We ran GGA-PBEsol on BaLa5S8 (I-4) and found that its energy of formation is -2.25 eV/atom. When Hf4Mo (R-3m) is calculated with HSE06 hybrid DFT, the energy of formation is 0.06 eV/atom. We ran BLYP on YGeTaO6 (P-31m) (remark: doubtful: it includes the strain energy of another functional's geometry) and found that its energy of formation is -2.69 eV/atom. When Pb2Hf2ZrO8 (C2/m) is calculated with GGA-PBEsol, the energy of formation is -2.80 eV/atom. When ordered In0.25Ga0.75S (R3m) is calculated with r2SCAN meta-GGA (remark: doubtful: it includes the strain energy of another functional's geometry), the energy of formation is -0.73 eV/atom. We ran AM05 on Hg3Zn3SSe5 (P3m1) (remark: doubtful: it includes the strain energy of another functional's geometry) and found that its energy of formation is -0.39 eV/atom. We ran vdW-DF3-opt2 on VZnGa2 (I-4m2) and found that its energy of formation is -0.11 eV/atom. We ran HSE06 hybrid DFT on ordered Zr2.5Ti0.5GaC (Amm2) and found that its energy of formation is -0.78 eV/atom. When ordered Zr0.5Ti0.5PtSi (P-4m2) is calculated with WC (remark: doubtful: it includes the strain energy of another functional's geometry), the energy of formation is -1.01 eV/atom. When TaVNi4 (Pmmn) is calculated with r2SCAN meta-GGA, the energy of formation is -0.25 eV/atom. When Hf2ZrPbO8 (P-42m) is calculated with GGA-PBEsol, the energy of formation is -2.85 eV/atom. When CrMn2AlB4 (Pmmm) is calculated with MACE-MPA-0 (machine-learned potential), the energy of formation is -0.47 eV/atom.